{"compound": "gas-phase reaction ZrCp2Me2 + HF → ZrCp2MeF + CH4", "method": "CCSD(T)//PBE0-D3(BJ)", "remark": "not checked against measurements; the reactants first form a complex; the barrier from the reactants' complex may be much higher", "activation enthalpy at 298 K (one step, from separated reactants) [kJ/mol]": -2.5}